Simulation summary

An O atom (bonded to 1 In and 2 Ga; 2.97 Å from the defect) at an O vacancy (charge +2; the missing O was bonded to 1 In and 2 Ga; nearest metals In at 2.3 Å, Ga at 2.5 Å, Zn at 2.9 Å, Ga at 3.1 Å and Ga at 3.5 Å) in amorphous InGaZnO4 of low density (5.53 g/cm³) was studied in HSE06 on r²SCAN geometries (remark: such values missed their lab check; a learned potential made the glass), where its quadrupole coupling C_Q of ¹⁷O equals 3.85 MHz.